Computed values

r²SCAN run on KLa2TaO6 (space group C2/m), neutral O vacancy (site 4 of 4), 40-atom cell, from the pure elements finished: formation enthalpy = 6.44 eV
r²SCAN+rVV10+SOC run on HfZrSSe3 (space group P-3m1), neutral Zr-on-Hf antisite, 48-atom cell, from the pure elements (remark: doubtful: it includes the strain energy of another functional's geometry) finished: formation enthalpy = -0.07 eV
GGA-PBEsol run on Nb2Rh9Zn (space group P4/mmm), neutral Rh vacancy (site 1 of 4), 48-atom cell, from the pure elements finished: formation enthalpy = 2.18 eV
LDA run on Mg7ZnO8 (space group Cm), neutral O self-interstitial, 32-atom cell, from the pure elements (remark: doubtful: it includes the strain energy of another functional's geometry) finished: formation enthalpy = 1.10 eV
GGA-PBEsol run on Rh7Ga (space group Fm-3m), neutral Rh vacancy (next to 12 Rh), 32-atom cell, Ga-rich finished: formation enthalpy = 2.23 eV
HSE run on In2GaBAs4 (space group Pmm2), neutral As-on-In antisite, 32-atom cell, from the pure elements (remark: doubtful: it includes the strain energy of another functional's geometry) finished: formation enthalpy = 1.95 eV
r²SCAN run on SnGe7 (space group R3), neutral Ge vacancy (site 2 of 3), 32-atom cell, Ge-rich finished: formation enthalpy = 1.29 eV
r²SCAN run on Ca2RhAl3 (space group R-3m), neutral Rh vacancy, 24-atom cell, from the pure elements finished: formation enthalpy = 2.49 eV
HSE run on VPd6Sb (space group P4/mmm), neutral Sb-on-vanadium antisite, 32-atom cell, from the pure elements (remark: doubtful: it includes the strain energy of another functional's geometry) finished: formation enthalpy = -0.45 eV
r²SCAN run on ZrGe5N8 (space group I-4), neutral N vacancy (next to 3 Ge), 28-atom cell, from the pure elements finished: formation enthalpy = 2.62 eV
PET-OMat-S (machine-learned potential) run on In3PAs2 (space group P-3m1), neutral In vacancy (next to 6 As), 24-atom cell, from the pure elements finished: formation enthalpy = 1.54 eV
GGA-PBEsol run on ZrV3Mo2N6 (space group P3m1), neutral C interstitial, 48-atom cell, from the pure elements finished: formation enthalpy = 4.60 eV